chromium(IV) oxide (CrO2) [Pnma, no. 62] by DFT (r2SCAN) → formation energy -2.1 eV atom⁻¹; vs expt.: CrO2 (TiO2 type): formation enthalpy -598 kJ/mol, or -2.07 eV/atom
(H3O)HSO4 [P1] by r²SCANh → formation energy -1.2 eV atom⁻¹
Sr2SiO3(CO3) [P21] by DFT (r2SCAN) → formation energy -2.8 eV atom⁻¹
Li3NiGa2 [P-3m1, no. 164] by DFT (r2SCAN) → formation energy -0.3 eV atom⁻¹
Rb2MgBeF6 [Fm-3m, no. 225] by DFT (r2SCAN) → formation energy -3.3 eV atom⁻¹
Rb3Ag3F13 [C2/m, no. 12] by DFT (r2SCAN) → formation energy -1.8 eV atom⁻¹
CrTiOBr7 [Fmm2, no. 42] by DFT (PBE) → formation energy -1.0 eV atom⁻¹
LaNi4Sn2 [I4/mcm, no. 140] by r²SCAN+rVV10 → formation energy -0.4 eV atom⁻¹
alpha-SrCr2O4 by r²SCAN+rVV10 → formation energy -2.7 eV atom⁻¹
barium sulphate (BaSO4) [P-1, no. 2] by DFT (r2SCAN) → formation energy -2.4 eV atom⁻¹; vs expt.: BaSO4 (Pnma): formation enthalpy -1473.2 kJ/mol (298 K)
yttrium oxytungstate (Y2WO6) [P2_12_12_1, no. 19], spin polarization neglected by DFT (r2SCAN) → formation energy -3.3 eV atom⁻¹; vs expt.: Y2WO6 (P2/c): formation enthalpy -2929 kJ/mol, or -3.373 eV/atom
MgBeH4 [Cmcm, no. 63] by r²SCANh → formation energy -0.2 eV atom⁻¹